{"compound": "PtNi5", "space_group": "P-6m2", "system": "-1.5% biaxial strain in the (0001) plane", "method": "DFT-PBEsol", "lattice strain perpendicular to the (0001) planes [%]": 1.340}
{"compound": "Rb2KInBr4", "space_group": "P2/m", "system": "+1% uniaxial strain along [001]", "method": "sX-LDA", "calculated bandgap [eV]": 3.43}
{"compound": "Pt5Pd", "space_group": "Cmmm", "method": "MS0", "calculated bandgap [eV]": 0.00}
{"compound": "Ba2HgS2Br2", "space_group": "C2/m", "method": "DFT-r2SCAN", "mean atomic volume [Å³ per atom]": 37.8}
{"compound": "Ba3SrTa2O9", "space_group": "P6_3/m", "method": "r2SCAN+rVV10", "ΔH_f [eV per atom]": -3.33}
{"compound": "Y5GaN6", "space_group": "P2/m", "method": "DFT (LDA)", "mean atomic volume [Å³ per atom]": 13.3}
{"compound": "InGa2Al3Sb6", "space_group": "P3m1", "system": "at 3 GPa", "method": "MACE-MPA-0 (machine-learned potential)", "minimum optical phonon frequency ω_min at the Γ point (imaginary modes negative) [cm^-1]": 26.29}
{"compound": "Sc3PtCu2", "space_group": "P2/m", "method": "DFT-PBEsol", "cell length a [Å]": 4.538, "unit cell dimension b [Å]": 3.252, "lattice constant c [Å]": 7.197, "theoretical density [g/cm^3]": 7.533, "mean distance to the closest neighbouring atom [Å]": 2.780, "mean bond length at the Pt site for 8-fold coordination [Å]": 2.800}
{"compound": "Ge9C", "space_group": "R3m", "system": "-1.6% uniaxial strain along [0001]", "method": "DFT-PBEsol", "mean atomic volume [Å³ per atom]": 20.5}
{"compound": "Na2CaHfTe4", "space_group": "P2/m", "method": "rev-vdW-DF2", "ΔH_f [eV per atom]": -1.08}
{"compound": "selenium disulphide", "space_group": "P1", "method": "HSE06+D3", "cell length a [Å]": 4.916, "unit cell dimension b [Å]": 6.380, "lattice constant c [Å]": 6.394, "theoretical density [g/cm^3]": 2.605, "mean distance to the closest neighbouring atom [Å]": 2.087}
{"compound": "RbBeCl3", "space_group": "Cmc2_1", "method": "PET-OMat-S (machine-learned potential)", "minimum optical phonon frequency ω_min at the Γ point (imaginary modes negative) [cm^-1]": 23.51}
{"compound": "Hf2Zr2S3Se5", "space_group": "P3m1", "system": "-1.5% biaxial strain in the (0001) plane", "method": "HSE06+D3(BJ)", "mean atomic volume [Å³ per atom]": 22.3}
{"compound": "PtZn2", "space_group": "P-3m1", "method": "DFT-HSE06", "DOS within ~0.2 eV of E_F [states/eV per atom]": 0.300}
{"compound": "Pd2AuZn3", "space_group": "P4/mmm", "system": "+1.5% biaxial strain in the (001) plane", "method": "LDA (VWN)", "calculated bandgap [eV]": 0.00}
{"compound": "V5Al", "space_group": "Cmmm", "system": "at 20 GPa", "method": "DFT-PBEsol", "mean atomic volume [Å³ per atom]": 12.1}